Computed values

1. monoclinic HfO2 [P2_1/c], titanium-indium pair (Ti_Hf–In_Hf), charge 0, spin 1/2, about C1 symmetry, nucleus: O with 1 Ti at 1.89 Å and 2 Hf at 2.15 to 2.19 Å, 2.59 Å from the atom with the most spin: r²SCAN on HSE06 geometries (remark: a lower, rearranged state exists; in a test radical the isotropic part was over 25% off the all-electron value) isotropic ¹⁷O hyperfine coupling a -19.3 MHz, axial ¹⁷O hyperfine coupling b (A∥ = a + 2b) -15.8 MHz
2. theta-Al2O3, hydrogen-fluorine pair (H_i–F_O), charge +1, spin 1/2, on the O site with 3 Al at a mean 1.83 Å, about C1 symmetry, nucleus: O with 3 Al at 1.77 to 1.87 Å, 2.28 Å from the atom with the most spin: r²SCAN on HSE06 geometries (remark: this charge is never the stable one; in a test radical the isotropic part was over 25% off the all-electron value) isotropic ¹⁷O hyperfine coupling a -36.6 MHz, axial ¹⁷O hyperfine coupling b (A∥ = a + 2b) -6.51 MHz